Simulation summary

We ran TM on Nb4GaTe8 (space group F-43m) and found that its enthalpy of formation is -0.5 eV/atom.
When AgGa6Sn (space group Amm2) is calculated with r2SCAN (remark: doubtful: it includes the strain energy of another functional's geometry), the enthalpy of formation is 0.2 eV/atom.
When MgHfZnCd (space group I4/mmm) is calculated with PET-OMAD-S (machine-learned potential), the enthalpy of formation is -0.1 eV/atom.
We ran SG4 on ordered FrZn0.5Cd0.5As (space group P-6m2) and found that its enthalpy of formation is -0.3 eV/atom.
We ran RPA@r²SCAN on ScPb2TaO6 (space group I4/m) (remark: doubtful: it includes the strain energy of another functional's geometry) and found that its enthalpy of formation is -2.6 eV/atom.
When CdZn5Se4Te2 (space group P31m) is calculated with PBEsol, the enthalpy of formation is -0.5 eV/atom.
When Pt3Fe4 (space group I4/mmm) is calculated with PBEsol, the enthalpy of formation is -0.1 eV/atom.
When Al2Ga2NAs3 (space group P3m1) is calculated with HSE06 (remark: doubtful: it includes the strain energy of another functional's geometry), the enthalpy of formation is -0.4 eV/atom.
We ran PBEsol on Ta3TiC4 (space group Pm-3m) and found that its enthalpy of formation is -0.8 eV/atom.
We ran r2SCAN on HfTa3Nb3C7 (space group R3m) and found that its enthalpy of formation is -0.8 eV/atom.
We ran SCAN+rVV10 on CdGa4As4Se (space group Cm) (remark: doubtful: it includes the strain energy of another functional's geometry) and found that its enthalpy of formation is -0.4 eV/atom.
When ordered Cd0.125Zn0.875Te (space group P3m1) is calculated with r²SCAN-L (remark: doubtful: it includes the strain energy of another functional's geometry), the enthalpy of formation is -0.5 eV/atom.
When Co3Ir2Si5 (space group P4/mmm) is calculated with mBEEF (remark: doubtful: it includes the strain energy of another functional's geometry), the enthalpy of formation is -0.4 eV/atom.
When SrMgPt4Sn2 (space group R-3m) is calculated with SevenNet-l3i5 (machine-learned potential), the enthalpy of formation is -0.7 eV/atom.
We ran r2SCAN on Na2AlBO4 (space group I-4) and found that its enthalpy of formation is -2.6 eV/atom.
When RhPd7 (space group Fm-3m) is calculated with RPA@r²SCAN (remark: doubtful: it includes the strain energy of another functional's geometry), the enthalpy of formation is 0.0 eV/atom.
We ran PBEsol on GaAl6P6Sb (space group R3m) and found that its enthalpy of formation is -0.4 eV/atom.
When KSeO4 (space group P-1) is calculated with r2SCAN, the enthalpy of formation is -1.0 eV/atom.
When ordered MoS0.5Se0.5Te (space group P3m1) is calculated with r²SCAN+rVV10, the enthalpy of formation is -0.5 eV/atom.
When In2MnSn2S6 (space group C2/m) is calculated with r2SCAN (remark: doubtful: it includes the strain energy of another functional's geometry), the enthalpy of formation is -0.6 eV/atom.
When Mn6ZnGe (space group P-6m2) is calculated with r²SCAN+rVV10, the enthalpy of formation is -0.1 eV/atom.
When KMnC3N3 (space group Fm-3m) is calculated with SevenNet-0 (machine-learned potential), the enthalpy of formation is -0.2 eV/atom.
We ran PBEsol on ordered Mg0.5Hg0.5Se (space group P-4m2) and found that its enthalpy of formation is -0.7 eV/atom.
When SnSe (space group Pm-3m) is calculated with SCAN+rVV10, the enthalpy of formation is -0.1 eV/atom. Experiment gives SnSe (Pnma) a formation enthalpy of -21.5 kcal/mol (298 K).